DFT results

r2SCAN+U gives triclinic potassium gadolinium double molybdate (remark: the magnetic order is undecided) a net spin moment of 0.0 μB/atom.
DFT-r2SCAN gives Pt4B3 [C2/c] a net spin moment of 0.0 μB/atom.
DFT-r2SCAN predicts that CrRh2Te4 [C2/m] has a net spin moment of 0.0 μB/atom.
r2SCAN+rVV10 gives Ca5Sb3 [P63/mcm] (remark: the magnetic order is undecided) a net spin moment of 0.1 μB/atom.